* GeSi3O8(001) surface (Immm, #71), 9.1 Å thick film: HSE06@PBE calculated smallest direct gap 4.171 eV
* wolframite InNbO4(001) surface, 10.4 Å thick film: HSE06@PBE calculated smallest direct gap 4.314 eV